{"compound": "Ge(100)-2×1 surface saturated with H–Ge–Ge–OH dimers, all oriented the same way within a row", "system": "surface Ge atom (bonded to H and 2 Ge, and to O of the adsorbate; 1.6 Å below the adsorbate-free surface's top heavy atom) beside reacted O3 (split into O (on Ge) and O2 (on Ge)), coverage 0.78 per nm²", "method": "r2SCAN ΔSCF on r2SCAN+rVV10 geometries", "remark": "a 3p hole stands in for the 3d one; other products may be lower", "Ge 3d5/2 binding energy (referenced to the vacuum level of the adsorbate-free surface, calibrated to one measured line) [eV]": 34.56, "ΔBE(Ge 3d5/2) vs. the substrate peak [eV]": 0.72, "initial-state contribution to the Ge 3d5/2 core-level shift relative to the substrate peak [eV]": 0.24, "final-state component of the Ge 3d5/2 CLS (referenced to the substrate line) [eV]": 0.48}